Calculations on interstitial Mn in diamond cubic Si (space group Fd-3m) (charge 0, spin 3/2, about C3v symmetry, nucleus: Si with 4 Si at 2.36 to 2.42 Å and 1 Mn at 2.70 Å, 2.7 Å from the atom with the most spin, mean of 3 alike) with HSE06 (remark: the isotropic part lacks core polarization) yield an isotropic ²⁹Si hyperfine coupling a of -4.47 MHz and an axial ²⁹Si hyperfine coupling b (A∥ = a + 2b) of -1.53 MHz.